Computed values

We ran PBEsol on polar o-ZrO2 co-doped with cation-site V (6.25%) and anion-site N (3.12%) (stress-free, one quasi-random Zr30V2O62N2 cell, uniform polarization reversal through the tetragonal structure) (remark: not checked against measurements) and found that its ferroelectric switching barrier is 46.3 meV per formula unit, its energy difference between the reversed and initial states at fixed dopant positions is 9.5 meV per formula unit and its spontaneous polarisation along c, taken as half the switched charge is 49.9 μC/cm2.

We ran RPBE ΔSCF on r2SCAN+rVV10 geometries on a C atom (in C2H5Ga; bonded to 3 H and C) of reacted GaEt3 (split into C2H5Ga (on Ir) and 2 × C2H5 (on Ir)) on adsorbate-free Ir(111) (coverage 0.98 per nm²) (remark: its lab check passed, but had no case like this; other products may be lower; a charge-transfer final state, so the main line may lie higher) and found that its EB(C 1s) (EF = 0, calibrated to one experimental line) is 284.55 eV.

When a C atom (in C11H10Co2O5; bonded to H, C and Co, and to Pt of the surface) of the adsorbed product of the step CCTBA → CO* + C11H10Co2O5* (CCTBA dissociates at its Co-C bond) on adsorbate-free Pt(111) (coverage 0.94 per nm²) is calculated with PBEsol ΔSCF on r2SCAN+rVV10 geometries (remark: its lab check passed, but had no case like this; the program warned about the relaxation's electronic state; the product may have lower forms), the EB(C 1s) (EF = 0, calibrated to one experimental line) is 283.69 eV.

We ran r²SCAN on an O atom (bonded to 2 In and 1 Zn; 2.82 Å from the defect) at interstitial H (charge -1; as H on metal; nearest metals Zn at 1.7 Å, In at 2.0 Å, Zn at 2.5 Å, In at 3.1 Å and In at 3.3 Å) in a-InZnO (In:Zn = 2:1) (remark: not checked against measurements; a learned potential made the glass; usually not the lowest form at this charge; includes a lasting rearrangement of the glass; without the cell's charged background, about 0.2 eV higher per unit of positive charge; with the core hole its sign may differ) and found that its O 1s binding energy shift in the initial-state approximation, relative to the O mean in the pristine film is -0.65 eV and its initial-state chemical shift of the O 1s XPS binding energy from the same atom's defect-free value is 0.04 eV.

We ran rev-vdW-DF2//r2SCAN+rVV10 on the etch step COF2(g) → COF (on 1 P) + F (on 1 In) (COF2 breaking its C-F bond) on InP(110) at zero adsorbate coverage (1.47 nm² cell) (remark: not checked against measurements; the path starts from an adduct; the saddle covers only a later part of the step; the saddle covers only part of the step) and found that its activation barrier in the reverse direction is 0.42 eV.

When the etch step (*O)SiF3 + HF(g) + MeOH(g) → *OH + CH3OH(g) + SiF4(g) (HF breaking the last Si-O back bond, with MeOH as the proton's relay; once the site has reacted with 2 HF) on amorphous SiO2 with 4.1 OH per nm² (at the Si that starts bonded to F at 1.56, F at 1.57, F at 1.57 and O at 1.60 Å, whose 1.60 Å bond breaks, 1.45 nm² cell) is calculated with HSE06-D3(BJ)//r2SCAN+rVV10 with a ωB97M-V cluster correction (remark: not checked against measurements; a better way to the gas may need less; one patch of a glass that a learned potential made; one site of one small amorphous model; the surface is metastable, as it has a lower form), the desorption energy E_des of both gas-phase products is 1.03 eV.

When the reaction vtms* → Si(CH3)3* + CH2CH* on Al/Cu-terminated θ-CuAl2(101) (vtms: vinyltrimethylsilane, SiC5H12) is calculated with harmonic transition-state theory on rev-vdW-DF2 (remark: this method missed its lab check on barriers; the surface itself rearranges), the log₁₀ of the forward rate constant kf (s⁻¹) at 200 °C is -0.6, the log₁₀ of the forward rate constant kf (s⁻¹) at 300 °C is 1.6, the log₁₀ of the forward rate constant kf (s⁻¹) at 400 °C is 3.2, the log10 of the reverse rate constant in s⁻¹ at 300 °C, per site at unit coverages is 1.8 and the log10 of the reaction probability per incident gas molecule at 300 °C is -8.8.

We ran r²SCAN on a substrate-free layer, 0.51 nm thick, parallel to the (10-10) plane of hexagonal Ti [P63/mmc, hexagonal] (4 atomic layers, both faces Ti-terminated and cut 0.85 Å above the next layer, 300 K, current along [1-210]) (remark: not checked against measurements; a lower magnetic state may have been missed; magnetic here, unlike the bulk, perhaps spuriously; functionals differ widely on its moments) and found that its ballistic conductance per unit width at E − EF = -0.2 eV is 6.48 G₀/nm, its ballistic conductance per unit width at E − EF = -0.1 eV is 6.62 G₀/nm, its ballistic conductance per unit width at E − EF = +0.1 eV is 5.09 G₀/nm and its ballistic conductance per unit width at E − EF = +0.2 eV is 5.30 G₀/nm.

We ran HISS on a nickel-for-boron substitution (NiB) in cubic BN [F-43m, cubic] (net spin 3 μB at charge 0 and 2 μB at charge -1) (remark: this method missed its lab check) and found that its acceptor ionization energy (-1/0) is 2.90 eV and its (-1/0) thermodynamic transition level below the conduction band edge is 3.75 eV.

We ran r2SCAN+rVV10 on Si2Cl6 on hydroxylated β-Ga2O3(010) carrying 5.8 on-top and 5.8 bridging OH groups per square nanometre (coverage 0.73 per nm², intact) (remark: partly dissociated, with a bond stretched by over 18%; at best metastable, as a reacted form is lower in r2SCAN+rVV10; a bond of the surface opens) and found that its E_def,surf is 2.90 eV, its deformation energy of the adsorbate is 3.35 eV, its adsorbate-surface interaction energy E_int at the adsorbed geometry is -7.50 eV and its Ec^nl contribution to E_ads is -0.55 eV.

We ran HISS on N_O + F near the interface of amorphous HfO2 on amorphous In2O3 (0.6 Å into the amorphous In2O3 from interface 1) (remark: one site in one model; a metastable level in HSE06; the glass itself may hold the carrier; the defect moves or rebonds away from this site; an unsure charge correction; its depth differs with its charge; the same calculation in HSE06 missed its lab check) and found that its trap energy ET − EV for the +4/+3 transition, with respect to the a-In2O3 valence band is 2.87 eV.

We ran HSE06 on r2SCAN geometries on cubic BAs [F-43m, cubic] (in compression along [111], other stresses relaxed) (remark: on a coarse k-mesh that may miss the band edges) and found that its Eg at the highest stress reached with r2SCAN is 0.00 eV.

We ran LAK on r2SCAN geometries on a Zn atom (bonded to 4 O; 2.91 Å from the defect) at an O vacancy holding one H (charge +1; as H on metal; the missing O was bonded to 2 In and 2 Zn; nearest metals Zn at 2.0 Å, In at 2.3 Å, In at 2.3 Å, Zn at 3.0 Å and Zn at 3.1 Å) in amorphous indium gallium zinc oxide with an atomic ratio of In:Ga:Zn = 2:1:3 (remark: such values missed their lab check; a learned potential made the glass) and found that its ⁶⁷Zn NMR quadrupolar coupling parameter C_Q is 19.0 MHz.

When an O vacancy with added S near the interface of HfO2 on Si(001) (0.3 Å into the amorphous HfO2 from interface 1, the upper (001) face of Si against HfO2) is calculated with r²SCAN (remark: one site in one model; not checked against measurements), the energy gain on capture of a free S atom (positive if bound) without change of the charge state +1 is 5.28 eV.

We ran HSE06 ΔSCF on r2SCAN+rVV10 geometries on an F atom (in CHF2; bonded to C) of reacted CF2 (turned into CHF2 (with H from the slab, on Hf and O)) on amorphous HfO2 surface at a coverage of 6.7 OH per nm² (coverage 0.84 per nm²) (remark: not checked against measurements; one small patch, and a learned potential made the glass; other products may be lower) and found that its F 1s binding energy minus that of F bonded to C in gaseous CF2 is -3.99 eV.

We ran ωB97M-V/SMD//B3LYP-D4 on the HF-promoted aqueous hydrolysis of SiCl2(OH)-Cl at the Si-Cl bond (3 further explicit waters, etchant at 1 mol/L, associative path) (remark: this method missed its lab check; another of the molecules may react from a side branch more easily) and found that its electronic part (gas phase) of the Gibbs activation barrier at 25 °C is -12.4 kJ mol⁻¹, its solvation part of ΔG_act (continuum model, T = 25 °C) is -4.8 kJ mol⁻¹, its zero-point component ΔE_ZPE of the Gibbs activation energy at 25 °C is 8.0 kJ mol⁻¹, its thermal correction to ΔH‡ at 25 °C (ZPE not included) is -1.8 kJ mol⁻¹ and its entropy term (-TΔS) of the free energy barrier at 25 °C is 58.7 kJ mol⁻¹.

We ran r2SCAN-D4//ωB97X-D3(BJ) on the gas-phase ligand exchange WOF4 + CH3CH(CH3)OH → WO(CH3CH(CH3)O)F3 + HF (remark: the same calculation in ωB97M-V missed its lab check on transition metals' reaction enthalpies) and found that its enthalpy of reaction at 298 K is -1.3 kJ mol⁻¹.

We ran r²SCAN on an O atom (bonded to 1 In and 3 Zn; 3.10 Å from the defect) at interstitial H (charge -1; as H on metal; nearest metals Zn at 1.6 Å, In at 2.0 Å, Zn at 2.4 Å, Zn at 2.6 Å and Zn at 3.2 Å) in amorphous indium gallium zinc oxide with an atomic ratio of In:Ga:Zn = 5:1:6 (remark: not checked against measurements; a learned potential made the glass; usually not the lowest form at this charge; includes a lasting rearrangement of the glass; without the cell's charged background, about 0.2 eV higher per unit of positive charge; with the core hole its sign may differ) and found that its O 1s binding energy shift in the initial-state approximation, relative to the O mean in the pristine film is -0.06 eV and its initial-state chemical shift of the O 1s XPS binding energy from the same atom's defect-free value is 0.39 eV.

We ran transition-state theory on RPBE//r2SCAN+rVV10 on the etch step (*Ge)2(*GeH)Ge• + SF4(g) → (*Ge)2(*GeH)GeF + SF3(g) (the dangling bond taking F from SF4) on Ge(100)-(2×1):H with one H per dimer atom (1.28 nm² cell) (remark: r2SCAN+rVV10 missed its lab check on barriers; semilocal DFT tends to lower or remove radicals' barriers) and found that its log10 of the reaction rate per free site in s⁻¹ from the gas phase at 1 Torr and 25 °C is -8.2, its log10 of the reaction rate per free site in s⁻¹ from the gas phase at 1 Torr and 250 °C is -3.9 and its log10 of the reaction rate per free site in s⁻¹ from the gas phase at 1 Torr and 600 °C is -1.3.

We ran RPBE on a regular Si-O bond near the interface of SiO2 on relaxed Si0.25Ge0.75(001) (0.4 Å into the Si0.25Ge0.75 from interface 1, total charge 0, reaction: Si-O + H2 → Si-H + H-O) (remark: one path at one site in one model; the products have a lower arrangement; not checked against measurements) and found that its energy of the transition state relative to the final state is 0.72 eV and its reaction energy, ΔE is 1.29 eV.

When the gas-phase silylation MgCp2 + SiH4 → Mg(SiH3)Cp + CpH is calculated with transition-state theory with Eckart tunneling on ωB97M-V//ωB97X-D3(BJ) (remark: not checked against measurements), the base-10 logarithm of the limiting high-pressure rate constant k∞ in cm³ molecule⁻¹ s⁻¹ at 100 °C is -34.7, the base-10 logarithm of the limiting high-pressure rate constant k∞ in cm³ molecule⁻¹ s⁻¹ at 200 °C is -30.0, the base-10 logarithm of the limiting high-pressure rate constant k∞ in cm³ molecule⁻¹ s⁻¹ at 300 °C is -26.8 and the base-10 logarithm of the limiting high-pressure rate constant k∞ in cm³ molecule⁻¹ s⁻¹ at 400 °C is -24.5.

When decohesion at a (111) layer of tin atoms substituting for copper in cubic Cu [Fm-3m, cubic] (2.01 Sn per nm² or 1 per 9 primitive cells of the plane, neutral cell, cut between atomic planes 2.06 Å apart, with Sn on the relaxed surface after cleaving) is calculated with r²SCAN, the work function (of the face with Sn) is 4.72 eV.

We ran CCSD(T)//ωB97X-D3(BJ) on the gas-phase dissociative electron attachment e⁻ + ZnEt2(OH2) → ZnEt(OH2) + C2H5⁻ (remark: not checked against measurements) and found that its 0 K thermochemical threshold energy is 3.25 eV.

When a Ga atom (bonded to 4 O; 3.54 Å from the defect) at interstitial H (charge +1; as a hydroxyl; nearest metals Ga at 2.4 Å, Zn at 2.4 Å, Ga at 3.0 Å, Zn at 3.1 Å and Zn at 3.5 Å) in a-GaZnO (Ga:Zn = 1:1) is calculated with r²SCAN (remark: such values missed their lab check; a learned potential made the glass), the ⁷¹Ga quadrupole coupling constant (C_Q) is 21.0 MHz and the asymmetry parameter η of the electric field gradient tensor is 0.34.

We ran ωB97M-V/SMD//B3LYP-D4 on the first intermediate in the aqueous cleavage of the Ge-Ge bond of Ge(GeH3)(OH)2-GeH3 (a cluster model of germanium) by HF2⁻ (3 further explicit waters, etchant at 1 mol/L, associative path; at this point: adduct) and found that its Ge-Ge Wiberg bond order (bond to the leaving group) is 0.93, its charge of the central Ge in Knizia's intrinsic atomic orbital scheme is 0.94 e, its IAO charge on the leaving Ge is 0.25 e and its Ge-F WBO (newly formed bond) is 0.28.

We ran r²SCAN on a silver-for-germanium substitution (AgGe) in α-quartz GeO2 (remark: the spin is unsure) and found that its μ_Ag in the PAW sphere at defect charge state q = +3 is 0.01 μB, its μ_Ag in the PAW sphere at defect charge state q = +2 is 0.43 μB, its μ_Ag in the PAW sphere at defect charge state q = 0 is 0.19 μB and its μ_Ag in the PAW sphere at defect charge state q = -2 is 0.45 μB.

When a Ti atom (bonded to 4 I, and to O of the surface) of intact adsorbed TiI4 on dimerized Si(100) (2×1) fully covered by OH/H pairs, one per dimer, with the OH groups in line along one side of the row (coverage 0.85 per nm²) is calculated with PBEsol ΔSCF on r2SCAN+rVV10 geometries (remark: not checked against measurements; the surface is metastable, as it has a lower form; less sure, as electrons probably drifted into a level that the hole pulls down; less sure for a transition metal in a compound), the core-level Ti 2p3/2 binding-energy shift (relative to Ti bonded to 4 I in gaseous titanium tetraiodide) is -2.21 eV.

When a tungsten-for-hafnium substitution adjacent to a gallium-for-hafnium substitution (WHf–GaHf) in ordered Hf0.5Zr0.5O2 [Pc, monoclinic] (polar orthorhombic phase, Hf and Zr in alternate (001) planes, charge -1, spin 1, about C1 symmetry, nucleus: W with 7 O at 1.99 to 2.30 Å, part of the defect and with the most spin) is calculated with r2SCAN on HSE06 geometries, the net spin within the atom's Voronoi cell is 1.460 electrons.

We ran transition-state theory on RPBE with PBEsol's prefactor on a Zr adatom on Ru(10-10) (remark: the same calculation in r2SCAN+rVV10 missed its lab check on barriers; the program warned about an electronic state; the slab's magnetism may be an artefact; only a scale, as the barrier is under 3 kT) and found that its single-path hopping rate in the most favorable direction at 25 °C is 1.2e+11 s⁻¹, its single-path hopping rate in the most favorable direction at 100 °C is 1.9e+11 s⁻¹, its single-path hopping rate in the most favorable direction at 250 °C is 3.1e+11 s⁻¹ and its single-path hopping rate in the most favorable direction at 400 °C is 4.2e+11 s⁻¹.

We ran RPBE on cubic Ni [Fm-3m, cubic] (in shear on (111) along [1-10], other stresses relaxed) and found that its shear stress (true) at 15.8% applied shear strain is 5.66 GPa and its shear stress (true) at 17.5% applied shear strain is 5.26 GPa.

When a 4-atom Ru cluster on monolayer MoTe2 (lowest form found, unreacted with the surface) is calculated with HSE06+D3(BJ)//r2SCAN+rVV10 (remark: the same calculation in r2SCAN+rVV10 missed its lab check; an atom lies within the surface; includes the cost of raising sunken adatoms to the surface; rests on an intact structure that is metastable against reacting with the surface; the program warned about an electronic state; the flat form isn't level), the energy gain per atom on clustering of isolated adatoms (positive if clustering is favorable) is -0.58 eV.

When a mercury-for-titanium substitution (HgTi) in antiferrodistortive TiSrO3 (net spin 1 μB at charge +1 and 0 μB at charge 0, in a metastable form at charge +1) is calculated with HSE06 (remark: one charge is never the lowest (negative U); depends on the cell's size; may include a distortion of the host itself), the (0/+1) thermodynamic transition level above the valence band edge is 1.06 eV and the donor ionization energy (0/+1) is 2.29 eV.